Computed values

PET-MAD-S 1.6 (machine-learned potential) run on cubic ordered Ba0.5Sr0.25Ca0.25(110) (space group F-43m), 16.6 Å thin film finished: surface energy σ = 0.37 J/m2
sX-LDA run on tetragonal MgCuP(001) (space group P4/nmm), 12.2 Å thin film finished: theoretical minimum vertical band gap = 0.671 eV
PET-OMAD-S (machine-learned potential) run on rhombohedral ordered Ta0.2Nb0.8C (space group R-3m), neutral vacancy on the niobium sublattice (site 1 of 2), relative to the pure elements, supercell of 40 atoms finished: defect formation energy = 4.74 eV
HSE06 run on orthorhombic ordered Cu2Te0.5Se2.5 (space group Pmmn) finished: N(E) within ~0.4 eV of EF = 0.466 states/eV per atom
r2SCAN run on cubic ordered Ba0.5Ca0.5Au(110) (space group Fm-3m), 5.3 Å thin film finished: theoretical bandgap energy = 0.00 eV
AM05 run on monoclinic wolframite-type CuWO4 (space group P2/c) (remark: not the ground state) finished: N(E) within ~0.4 eV of EF = 0.445 states/eV per atom
r2SCAN run on orthorhombic MgSc4In3 (space group Pmma), neutral vacancy on the indium sublattice (site 3 of 3), relative to the pure elements, supercell of 32 atoms finished: defect formation energy = 2.19 eV
r2SCAN run on orthorhombic AgMnZrS4 (space group Imma) (remark: not the ground state) finished: average volume per atom = 20.9 A^3/atom
optPBE-vdW run on BiGaO3 (space group R-3), (11-20) surface, 10.3 Å film (remark: doubtful: it includes the strain energy of another functional's geometry) finished: surface energy σ = 0.67 J/m2
HISS+SOC run on triclinic Sb2SnSe5 (space group P1), neutral vacancy on the selenium sublattice (site 2 of 5), 32-atom supercell finished: theoretical largest Eg near the Fermi energy = 2.177 eV, theoretical HOMO-LUMO energy gap ΔEHL = 2.177 eV
HISS run on trigonal Mn2Fe3Co (space group P3m1) finished: N(E) within ~0.4 eV of EF = 0.178 states/eV per atom, spin polarization around the Fermi energy = 1.54 %, max. atomic spin moment ms = 3.655 Bohr magnetons
LDA run on monoclinic ordered ZnSe0.5Te0.5(010) (space group Cm), 8.3 Å thin film finished: electron affinity χ = 3.78 eV
HSE06 run on hexagonal Co2Al5 (space group P63/mmc), substitutional germanium on the aluminum site (next to 10 Al and 3 Co), 1 in every 20 substituted finished: N(E) within ~0.4 eV of EF = 0.188 states/eV per atom
r2SCAN+rVV10 run on wurtzite-stannite copper cadmium germanium selenide(110), 10.4 Å thin film finished: electron affinity χ = 3.96 eV
TASK run on monoclinic potassium chromite (KCrO2) (space group C2/m), substitutional platinum on the chromium site, 1 in every 8 substituted (remark: doubtful: the run may have ended in a false, metastable or unconverged electronic or spin state) finished: cell spin magnetic moment = 2.002 Bohr magnetons
PBEsol run on monoclinic Co3NiCu6 (space group C2) finished: N(E) within ~0.4 eV of EF = 0.755 states/eV per atom, spin polarization around the Fermi energy = -51.27 %, maximum zone-centre vibrational frequency of the computational cell = 287.9 cm^-1, max. atomic spin moment ms = 1.555 Bohr magnetons, mixing energy relative to Co2Cu3 and Ni2Cu3 in the Immm structure = 1.945 meV per atom
r2SCAN+D3(BJ) run on Bi3SbS2Se4 (space group Pm) finished: B0 = 32 GPa
TM run on A15 Mo3Si (space group Pm-3n), W substituting for Si, 1 in 8 finished: N(E) within ~0.4 eV of EF = 0.582 states/eV per atom
HSE12 run on Mg2Ge (space group P-62m), (10-10) surface, 12.3 Å film finished: N(E) within ~0.2 eV of EF = 0.174 states/eV per atom
r2SCAN50 run on monoclinic SnPb5SeTe2S3 (space group Pm) finished: theoretical bandgap energy = 2.29 eV
BEEF-vdW run on monoclinic La4H8Br3Cl (space group Pm) finished: average volume per atom = 19.4 A^3/atom
PET-OMat-S (machine-learned potential) run on trigonal In3GaSe2S2 (space group P3m1), neutral vacancy on the indium sublattice (site 5 of 6), relative to the pure elements, supercell of 48 atoms (remark: doubtful: it includes the strain energy of another functional's geometry) finished: defect formation energy = 2.87 eV
PBEsol run on monoclinic Ca3Pt7Cu2 (space group C2/m), neutral copper-on-calcium antisite (16-fold site), relative to the pure elements, supercell of 36 atoms finished: defect formation energy = 3.09 eV
SevenNet-l3i5 (machine-learned potential) run on monoclinic strontium mononitride (SrN) (space group C2/m), substitutional oxygen on the nitrogen site (6-fold site), 1 in every 16 substituted finished: substitution energy = -4.09 eV
HSE12s run on monoclinic Ca2AgGaN(001) (space group P21/m), 22.1 Å thin film finished: N(E) within ~0.2 eV of EF = 0.253 states/eV per atom
r2SCAN run on tetragonal AgCu3(110) (space group P4/mmm), 7.6 Å thin film (remark: doubtful) finished: N(E) within ~0.2 eV of EF = 0.347 states/eV per atom
r2SCAN+rVV10 run on orthorhombic BaPdZnSb2 (space group Cmme), substitutional bismuth on the antimony site (4-fold site), 1 in every 12 substituted finished: N(E) within ~0.4 eV of EF = 0.278 states/eV per atom
vdW-DF3-opt1 run on tetragonal SrCoGa5 (space group P4/mmm), substitutional aluminum on the gallium site (12-fold site), 1 in every 20 substituted finished: N(E) within ~0.4 eV of EF = 0.439 states/eV per atom
r2SCAN run on tetragonal IrCu3(100) (space group P4/nmm), 4.0 Å thin film finished: N(E) within ~0.2 eV of EF = 0.580 states/eV per atom
r2SCAN run on Hf2Co6B (space group Fm-3m), (111) surface, 12.9 Å film finished: N(E) within ~0.2 eV of EF = 0.494 states/eV per atom, spin polarization around the Fermi energy = -51.26 %, max. atomic spin moment ms = 1.309 Bohr magnetons
HSE06 run on triclinic In4AlP2Sb3 (space group P1), neutral vacancy on the phosphorus sublattice (next to 4 In), 30-atom supercell finished: theoretical HOMO-LUMO energy gap ΔEHL = 0.000 eV
HSE06 run on monoclinic CaP2N4 (space group Cc), substitutional antimony on the phosphorus site (site 2 of 2), 1 in every 8 substituted finished: lattice parameter a = 7.138 Å, cell length b = 11.74 Å, length of lattice vector c = 5.356 Å, avg. dopant–NN distance (4 neighbors) = 1.946 Å, volume change per atom = 5.710 %